At the r2SCAN+rVV10 level, CsMn2TlSb2 (space group P4mm) shows a bulk modulus of 25 GPa. According to r2SCAN, Pb3Os2O8 (space group P2) has a bulk modulus of 101 GPa. According to r2SCAN+rVV10, B2AsP (space group I-42d) has a bulk modulus of 158 GPa. According to r2SCAN, Be2AlPN4 (space group I-4) has a bulk modulus of 226 GPa. At the r2SCAN level, WSiB (space group P63mc) shows a bulk modulus of 248 GPa. According to r2SCAN, B2S3 (space group C2) has a bulk modulus of 2 GPa. According to r2SCAN, Cr2Mn2Ir3Pt (space group P-4m2) has a bulk modulus of 202 GPa. According to r2SCAN, ReRuIr2 (space group P-6m2) has a bulk modulus of 375 GPa. According to r2SCAN+rVV10, MnTa7Nb8S8 (space group P4mm) has a bulk modulus of 109 GPa. At the r2SCAN+rVV10 level, Mg2(CH2O2N)(BO3) (space group C2) shows a bulk modulus of 39 GPa. At the r2SCAN level, La8Ir5Cu (space group I-4) shows a bulk modulus of 65 GPa. According to r2SCAN, NaCoH4 (space group Imma) has a bulk modulus of 50 GPa. At the r2SCAN level, LuMn4C4 (space group I4/m) shows a bulk modulus of 160 GPa. At the r2SCAN+rVV10 level, CsCuTeS3 (space group P213) shows a bulk modulus of 6 GPa. At the r2SCAN level, Y2O2(CN2) (space group P-3m1) shows a bulk modulus of 130 GPa. According to r2SCAN+U, VOF (space group P21/c) has a bulk modulus of 158 GPa.